Calculated properties

r2SCAN+U run on VF2 (I4/m) finished: G = 12 GPa, modulus of elasticity in tension = 33 GPa
r2SCAN+rVV10 run on Pb31BiTe32 (Pm-3m, cubic) finished: G = 23 GPa, modulus of elasticity in tension = 59 GPa